Calculations on the P-6m2 ZrTe(10-10)/Fm-3m MgO(100) interface with r²SCAN+rVV10 yield a shortest distance across of 3.35 Å and an interface dipole of 0.28 eV.
Calculations on the P6/mmm ThIr5(10-10)/P4_12_12 MgAs4(101) interface with r²SCAN+rVV10 with HSE06 band edges (remark: this method failed a lab check: a barrier's change between two metals on one substrate) yield an electron barrier of 0.78 eV and a hole barrier of 0.62 eV.
With r²SCAN+rVV10, we obtain for the P-3m1 HfS2(0001)/I4_1/amd TiO2(101) interface a work of separation of 0.27 J/m², a shortest distance across of 2.79 Å and an interface dipole of -0.05 eV.
Calculations on two-layer hexagonal BN with r²SCAN+rVV10 yield a normal stiffness of 100.8 GPa/nm, a shear stiffness of 15.9 GPa/nm and a gap between the layers' outermost nuclei of 3.301 Å.